Calculated properties

| Formula | System | experiment | Theory | Lattice constant a [Å] | Density [g/cm³] | Mean distance to the nearest neighbour [Å] |
|---|---|---|---|---|---|---|
| cubic SrVO<sub>3</sub> | external pressure of 12 GPa | SrVO3 (cubic perovskite, Pm-3m) at ambient pressure: a = 3.842 Å (powder X-ray diffraction) | DFT-PBE | 3.786 | 5.710 | 2.050 |